Simulation summary

Compound, Space group, Case, Method, Result
orthorhombic ordered Hf₀.₅Zr₀.₅Al, #38, -, DFT-LDA, electronic density of states near the Fermi level (within about 0.2 eV) 0.688 states/eV per atom; ⟨vF⟩ 4.100 10⁵ m/s
BaNiZn, P63/mmc, -, r2SCAN meta-GGA, electronic density of states near the Fermi level (within about 0.2 eV) 0.490 states/eV per atom; ħω_p (directional average) 3.803 eV; in-plane Drude plasma frequency 3.985 eV; intraband plasma frequency ωp (E ∥ c) 3.410 eV; directionally averaged resistivity–mean free path product 19.02 10⁻¹⁶ Ω m²; ρλ perpendicular to the c-axis 17.93 10⁻¹⁶ Ω m²
LaB2C2, P4/mbm, -, optB88-vdW, electronic density of states near the Fermi level (within about 0.2 eV) 0.204 states/eV per atom
monoclinic intermetallic TaAu₅, #12, under 9 GPa, HSE06 hybrid DFT, electronic density of states near the Fermi level (within about 0.2 eV) 0.310 states/eV per atom
rhombohedral intermetallic Y₂Rh₃Zn, #166, -, HSE06 hybrid DFT, electronic density of states near the Fermi level (within about 0.2 eV) 0.431 states/eV per atom
tetragonal intermetallic Mg₃PtAu₂, #123, -, r2SCAN meta-GGA, electronic density of states near the Fermi level (within about 0.2 eV) 0.280 states/eV per atom; ħω_p (directional average) 7.681 eV; in-plane Drude plasma frequency 7.960 eV; intraband plasma frequency ωp (E ∥ c) 7.089 eV; directionally averaged resistivity–mean free path product 9.867 10⁻¹⁶ Ω m²; ρλ perpendicular to the c-axis 8.988 10⁻¹⁶ Ω m²
orthorhombic intermetallic MoPt₂, #71, biaxially strained by -1.6% in the (100) plane, r2SCAN meta-GGA, electronic density of states near the Fermi level (within about 0.2 eV) 0.594 states/eV per atom; ⟨vF⟩ 5.413 10⁵ m/s; energy difference ΔE with respect to the unstrained lattice 13.75 meV/atom; avg. in-plane stress (+ = tension) -9.222 GPa
C49 TiSi2, Cmcm, "+2% biaxial strain in the (100) plane, other dimensions held", HISS, electronic density of states near the Fermi level (within about 0.2 eV) 0.186 states/eV per atom; energy difference ΔE with respect to the unstrained lattice 12.08 meV/atom; avg. in-plane stress (+ = tension) 6.730 GPa